DFT results

Compound	System	Method	Remark	Result
substitutional Cu on the Ir site at the Σ3 (111)[1-10] symmetric tilt grain boundary of CsCl-type IrAl	Ir-site substitution at the site of greatest compression, GB area per solute 0.62 nm²	DFT-r2SCAN	not checked against measurements	segregation energy from a substitutional site in bulk IrAl (negative if bound) 0.24 eV
polar orthorhombic Hf0.5Zr0.5O2 (space group 29) with cation-site Y at 12.5% and compensating O vacancies on 3.12% of the O sublattice	(001) film, ε_xx = ε_yy = -2%, single SQS cell (Hf14Zr14Y4O62)	r2SCAN+rVV10	not checked against measurements	lattice constant a 5.150 Å; lattice constant b 4.977 Å; lattice constant c 5.197 Å